Calculated properties

Task: estimate the r²SCAN result for NaCd2InS4 [I-42m].
Answer: cell length a 6.070 Å and lattice parameter c 11.29 Å

Task: estimate the GGA-PBEsol result for the Sc2ZrN3(10-10) surface [P-3m1] (t_film = 8.3 Å).
Answer: vacuum work function 3.73 eV

Q: What does HSE give for palladium on the cobalt site in WMoIr3Co3 [P-6m2] (1 in every 9 substituted)?
A: The average DOS within approximately ±0.4 eV of the Fermi level is 0.327 states/eV per atom, the spin polarization near E_F is 11.17 %, the net magnetic moment of the simulation cell (spin only) is 13.4 μ_B and the maximum site-projected spin moment is 2.026 μ_B.

Task: estimate the TM result for rhodium on the cobalt site in inverse Heusler Fe2CoGe (1 in every 8 substituted) (remark: doubtful: it includes the strain energy of another functional's geometry).
Answer: substitutional energy -0.05 eV

Q: What does LDA give for a 2D sheet of BiSb2GaSe6 [Cm] (3-layer-thick film) (remark: doubtful)?
A: The ionization potential is 5.65 eV.

Task: estimate the r²SCAN+D3(BJ) result for rhodium on the strontium site in infinite-layer SrCuO2 [P4/mmm] (1 in every 8 substituted).
Answer: substitutional energy 6.60 eV

Task: estimate the r²SCAN result for selenium on the boron site (6-fold site) in Ru2B3 [P63/mmc] (1 in every 24 substituted).
Answer: cell length a 2.954 Å, lattice parameter c 12.82 Å, average nearest-neighbor distance at the 6-coordinate dopant site 2.317 Å and relative change in mean atomic volume 3.588 %

Task: estimate the GGA-PBEsol result for Ba3La4O9 [R3].
Answer: formation energy -3.15 eV/atom

Q: What does HSE give for manganese on the vanadium site (site 1 of 3) in BaV3O8 [P21/m] (1 in every 12 substituted)?
A: The net magnetic moment of the simulation cell (spin only) is 6 μ_B and the maximum site-projected spin moment is 2.671 μ_B.

Task: estimate the TM result for chlorine on the sulfur site (site 1 of 3) in PdNb2S6 [C2/m] (8.33% Cl substitution).
Answer: average DOS within approximately ±0.4 eV of the Fermi level 0.213 states/eV per atom

Task: estimate the PBEsol+DMFT result for a (110) slab of CrZn4 (around 13 Å thick, {210} surface in the parent cubic setting, substitutional Cu on the outermost Zn sites).
Answer: calculated bandgap energy 0.00 eV

Task: estimate the r²SCAN result for a neutral Mn vacancy (next to 4 Ir and 4 Mn) in Mn2IrAl [F-43m] (32-atom cell, from the pure elements) (remark: doubtful: a reported test of magnetic order or of stability may not show what is said of it).
Answer: defect formation enthalpy ΔH_f 0.93 eV

Q: What does r²SCAN give for the (10-10) surface of RbAgF2 [R-3m] (5.9 Å film) (remark: doubtful: it includes the strain energy of another functional's geometry)?
A: The γ_surf is 0.20 J/m2.

Q: What does PET-OMat-S+D3(BJ) (machine-learned potential) give for a neutral Ga vacancy (4-fold site) in KGa3 [F222] (24-atom cell, K-rich)?
A: The defect formation enthalpy ΔH_f is 0.71 eV.

Q: What does LDA+SOC give for the CrCo2Ge(110) surface [Fm-3m] (t_film = 4.0 Å)?
A: The vacuum work function is 4.82 eV.

Q: What does HSE give for SrHOI [P63mc]?
A: The atomic volume is 22.9 Å3/atom.

Q: What does r²SCAN give for Sr2AgZn [P4/mmm]?
A: The atomic volume is 29.4 Å3/atom.

Task: estimate the r²SCAN result for CsLaSTe [R3m].
Answer: cell length a 4.529 Å and lattice parameter c 25.63 Å

Q: What does r²SCAN give for a neutral tantalum vacancy defect (site 2 of 2) in VTaNbC3 [P3m1] (simulation box of 48 atoms)?
A: The average nearest-neighbor outward relaxation at the defect site is 0.048 Å and the max. displacement of host atoms is 0.121 Å.

Q: What does r²SCAN+rVV10 give for a neutral nickel antisite on the platinum site in Fe3PtPdNi3 [P4mm] (simulation box of 32 atoms)?
A: The average DOS within approximately ±0.4 eV of the Fermi level is 0.739 states/eV per atom, the spin polarization near E_F is -62.94 %, the net magnetic moment of the simulation cell (spin only) is 48.26 μ_B and the maximum site-projected spin moment is 3.263 μ_B.

Q: What does LDA give for the SrPdZnGe2(100) surface [I-4m2] (t_film = 6.4 Å) (remark: doubtful: it includes the strain energy of another functional's geometry)?
A: The γ_surf is 1.16 J/m2.

As measured, Hf2Si (I4/mcm) has a formation enthalpy of -188.3 kJ/mol.
Task: estimate the LDA result for Hf2Si [P-62m].
Answer: formation energy -0.72 eV/atom

Q: What does HSE give for the (10-11) surface of Nb3N2 [R-3c] (8.7 Å film)?
A: The calculated bandgap energy is 0.00 eV.

Q: What does r²SCAN give for the IrCoPtAl(110) surface [P4mm] (t_film = 5.9 Å)?
A: The total magnetic moment per atom is 0.67 Bohr magnetons per atom.